[mBJ] indium aluminum gallium antimonide In3AlGa2Sb6 (P31m): electron effective mass m* = 0.05 m0
[r²SCAN] Ti2SiO6 (Cc) (remark: doubtful): electron effective mass m* = 2.52 m0
[LDA] HfSn3S4Se4 (Cm): electron effective mass m* = 0.44 m0
[r²SCAN+D3(BJ)] InBiS (C2/m), sheet, 5 layers: electron effective mass m* = 0.16 m0